Task: estimate the r2SCAN meta-GGA result for a Ga atom (bonded to 4 O; 3.70 Å from the defect) at interstitial H (charge +1; as a hydroxyl; nearest metals Zn at 2.6 Å, In at 2.6 Å, In at 2.7 Å, Zn at 2.9 Å and Zn at 3.1 Å) in low-density a-InGaZnO4 (ρ = 5.24 g/cm³) (remark: not checked against measurements; a learned potential made the glass; without the cell's charged background, about 0.2 eV higher per unit of positive charge; with the core hole its sign may differ).
Answer: initial-state Ga 1s binding-energy shift (relative to its element's mean in the defect-free film) 0.30 eV and initial-state Ga 1s binding-energy shift (relative to the same atom without the defect) 0.11 eV